{"compound": "Ca₂Zn₇F₁₈", "space_group": "P1̄", "method": "r²SCAN", "C44 [GPa]": 28.6, "C55 [GPa]": 21.4, "C66 [GPa]": 32.4, "C14 [GPa]": -4.4, "C15 [GPa]": 0.3, "C16 [GPa]": -5.6}
{"compound": "BaCu₂SnSe₃S", "space_group": "P1", "method": "r²SCAN+rVV10", "C11 [GPa]": 53.0, "C12 [GPa]": 27.9, "C13 [GPa]": 24.1, "C22 [GPa]": 65.1, "C23 [GPa]": 28.9, "C33 [GPa]": 84.9}
{"compound": "Y₃Rh₂Zn₉", "space_group": "Immm", "method": "r²SCAN", "C11 [GPa]": 165, "C12 [GPa]": 52.7, "C13 [GPa]": 85.0, "C22 [GPa]": 131, "C23 [GPa]": 86.9, "C33 [GPa]": 132}
{"compound": "LiB2N2H11", "space_group": "P21/c", "method": "r²SCAN+rVV10", "C44 [GPa]": 5.8, "C55 [GPa]": 8.0, "C66 [GPa]": 5.7, "C15 [GPa]": -1.6, "C25 [GPa]": -1.4, "C35 [GPa]": -4.0}